Calculated properties

Task: estimate the r²SCAN+D4 result for SiTe (Pnma).
Answer: formation energy per atom 0.26 eV/atom

Q: What does DFT-r2SCAN give for MgGeAs2 (I-42d)?
A: The formation energy per atom is -0.36 eV/atom.

Q: What does DFT-r2SCAN give for Li2MgSiSe4 (Pmn21)?
A: The formation energy per atom is -1.14 eV/atom.

Q: What does DFT-r2SCAN give for W15Mo16Pd (F-43m)?
A: The formation energy per atom is 0.03 eV/atom.

Q: What does r²SCAN+rVV10 give for Ca2Cl3F (C2/c)?
A: The formation energy per atom is -3.15 eV/atom.

Q: What does DFT (LDA) give for Ir2B (P63/mmc)?
A: The formation energy per atom is -0.15 eV/atom.

Task: estimate the r²SCAN+rVV10 result for Ag16Hg8Sn7VSe8S24 (Cm).
Answer: formation energy per atom -0.30 eV/atom

Task: estimate the r²SCAN+rVV10 result for Mg4Hg11TiSe16 (I-42m).
Answer: formation energy per atom -0.56 eV/atom

Task: estimate the DFT-r2SCAN result for YSc2O4 (Pm).
Answer: formation energy per atom -3.62 eV/atom

Task: estimate the r²SCAN+rVV10 result for SmMoO4Br (C2/m).
Answer: formation energy per atom -2.65 eV/atom

Q: What does DFT-HSE06 give for Be8GeSi7As4P12 (P1)?
A: The formation energy per atom is -0.40 eV/atom.

Task: estimate the r²SCAN+U result for Cr8Hf7MoF48 (I4/mmm).
Answer: formation energy per atom -3.45 eV/atom